First-principles data

We ran PET-OMat-S (machine-learned potential) on HfFe5 (space group F-43m) and found that its lowest Γ-point phonon frequency excluding acoustic modes (imaginary reported as negative) is 146.8 cm^-1.
We ran EAM (force field) on MgCu3 (space group Pmmn) (remark: doubtful: it relaxed to a cell whose proportions differ from the given one's by over 8%) and found that its lowest Γ-point phonon frequency excluding acoustic modes (imaginary reported as negative) is 33.18 cm^-1.
When HfAgSi2 (space group P4/nmm) is calculated with HISS, the lowest Γ-point phonon frequency excluding acoustic modes (imaginary reported as negative) is 64.78 cm^-1.
We ran SevenNet-0 (machine-learned potential) on Al5As3Se3 (space group Pmm2) and found that its lowest Γ-point phonon frequency excluding acoustic modes (imaginary reported as negative) is 41.24 cm^-1.
When Sr2Mn4GaSi3 (space group Amm2) is calculated with PET-OMat-S (machine-learned potential), the lowest Γ-point phonon frequency excluding acoustic modes (imaginary reported as negative) is 75.85 cm^-1.
We ran r2SCAN on Co6NiGe4 (space group P3m1) (remark: doubtful) and found that its lowest Γ-point phonon frequency excluding acoustic modes (imaginary reported as negative) is -64.48 cm^-1.
When Y2Co4Si3P (space group P4mm) is calculated with PET-OMat-S (machine-learned potential), the lowest Γ-point phonon frequency excluding acoustic modes (imaginary reported as negative) is 121.4 cm^-1.
When ScNbRuIn (space group P4mm) is calculated with BEEF-vdW, the lowest Γ-point phonon frequency excluding acoustic modes (imaginary reported as negative) is 91.29 cm^-1.
We ran MACE-MPA-0 (machine-learned potential) on Sn3Se4 (space group Pbam) (remark: doubtful: it relaxed to a cell whose proportions differ from the given one's by over 8%) and found that its lowest Γ-point phonon frequency excluding acoustic modes (imaginary reported as negative) is 21.59 cm^-1.
We ran MACE-MPA-0 (machine-learned potential) on SrZnSi (space group Pnma) and found that its lowest Γ-point phonon frequency excluding acoustic modes (imaginary reported as negative) is 58.53 cm^-1.